Calculated properties

DD-PBE0 on r2SCAN geometries gives an extra Ag atom in amorphous silicon oxycarbide with 9% C and no H (charge +1, mean over cells) (remark: not checked against measurements; the glass is a bond-switching model) a barrier to migrate 10 Å from its lowest site of 0.55 eV. PBE0-D3(BJ)//ωB97X-D3(BJ) predicts that the encounter complex of VCl4 and (CH3)3CNH2 in the gas-phase protolysis yielding V((CH3)3CNH)Cl3 and HCl (doublet state) (remark: not checked against measurements) has an enthalpy at 298 K relative to the separated reactants of -71.2 kJ/mol. r2SCAN+rVV10//rev-vdW-DF2 gives the reaction HI* → H* + I* on Rh(111) precovered with 1.3 hfac per nm² (1.57 nm² cell, hfac: hexafluoroacetylacetonate) (remark: not checked against measurements; the slab's lower magnetic state isn't used) a reaction energy (each species adsorbed separately) of -2.05 eV. r2SCAN on HSE06 geometries predicts that the Mg(Al)–Zr(Al) center in corundum (Al2O3) (charge +1, spin 1/2, about C1 symmetry, nucleus: O with 3 Al at 1.86 to 1.95 Å and 1 Mg at 2.10 Å, 2.71 Å from the atom with the most spin) (remark: in a test radical the isotropic part was over 25% off the all-electron value) has an isotropic ¹⁷O hyperfine coupling a of -4.03 MHz and an axial ¹⁷O hyperfine coupling b (A∥ = a + 2b) of -4.87 MHz. rev-vdW-DF2 on r2SCAN+rVV10 geometries gives the reaction Si-C + H2S → Si-SH + H-C of one molecule with one Si-C bond in silicon oxycarbide (amorphous, 9 at% C, 0 at% H, model formula Si42C10O64) (at a 1.93 Å scissile bond chosen as representative, where the attacked silicon has 2 O and 2 C ligands and the leaving carbon binds 4 Si, its other bonds at 108°, 111° and 127° to this one) (remark: the same calculation in r2SCAN+rVV10 missed its lab check on reaction energies; the glass is a bond-switching model) a reaction energy (from the free gas and the empty glass, negative if favourable) of 0.72 eV. r2SCAN gives interstitial N (N(i)) diffusion in hexagonal Si2 V1 (P6222) (at the energy maximum along the (001) in-plane migration path, 3 Si and 2 V around N) a Bader charge of N of -1.95 e and a Bader volume of N of 10.1 Å³. r2SCAN+rVV10 gives a free-standing (001)-cut membrane of rutile-structured SnO2 (P42/mnm) comprising 10 cationic layers (HF coverage of 1 per 23 Å² on each side) (remark: not checked against measurements; sensitive to the arrangement of H) a mean cation Bader charge in cation layer 7 (counted from the face with the higher vacuum level) of 2.60 e, a mean cation Bader charge in cation layer 8 (counted from the face with the higher vacuum level) of 2.60 e, a mean cation Bader charge in cation layer 9 (counted from the face with the higher vacuum level) of 2.60 e and a mean cation Bader charge in cation layer 10 (counted from the face with the higher vacuum level) of 2.56 e. HSE06-D3(BJ)//r2SCAN+rVV10 predicts that the etch step (*Si)2(*SiH)CF + HF(g) → (*Si)2CHF + *SiHF (HF breaking the C-Si dimer bond; C in place of the reacting Si atom) on dimerized Si(100)-(2×1) with one terminal Si-H bond per dimer atom (simulation cell of 1.18 nm²) (remark: r2SCAN+rVV10 missed its lab check on barriers) has an activation barrier (from the adsorbed state) of 1.82 eV.